DFT results

Pb2Zn3Se3Te2 (space group R3m) by vdW-DF3-opt2 -> calculated smallest direct gap 0.393 eV
WIr2 (space group Cmcm), on the lattice of WNi2 by WC -> density of states within about 0.2 eV of the Fermi level 0.556 states/eV per atom
CsLi2Bi (space group Pmmn) by HSE06 (remark: doubtful) -> hole mass (harmonic mean over directions) 0.264 m_e
Sc4GaN5 (space group Immm) by PBEsol (remark: doubtful) -> static dielectric constant 72
VNb2TaC4 (space group Pmm2) by PBEsol -> density of states within about 0.2 eV of the Fermi level 0.421 states/eV per atom, shear modulus (Hill average) 211.5 GPa, Young's modulus (Hill average) 520.6 GPa, Poisson's ratio (Hill average) 0.231, longitudinal speed of sound in a polycrystal 8.103 km/s, transverse speed of sound in a polycrystal 4.794 km/s
NH4I (space group Imm2) by mBEEF -> calculated smallest direct gap 4.635 eV
Fe2Pd3Cu (space group P4/mmm) by r²SCAN -> lowest optical phonon at the zone centre (negative if imaginary) 80.05 cm⁻¹
NiPSe3 (space group C2/m), +3.6% biaxial strain in the (001) plane by r2SCAN+rVV10 (remark: not the ground state; without LO-TO splitting) -> highest zone-center phonon frequency 507 cm-1
MgAg2SiS4 (space group I-4) by HISS -> bulk modulus 62 GPa
SiC3N4 (space group Pm) by PBEsol -> hole mass (harmonic mean over directions) 0.696 m_e, shear modulus (Hill average) 197.4 GPa, Young's modulus (Hill average) 473.0 GPa, highest zone-centre vibration of the computed cell 1223 cm⁻¹, energy of mixing from CN and SiN in the Pnnm structure 227.2 meV/atom, Poisson's ratio (Hill average) 0.198
Au2ZnGeS4 (space group I-42m) by HSE06 -> mean electron effective mass 0.12 m_e
Y2SiMoO8 (space group I-4), +2.4% biaxial strain in the (001) plane, other dimensions held by PBEsol -> static dielectric constant 18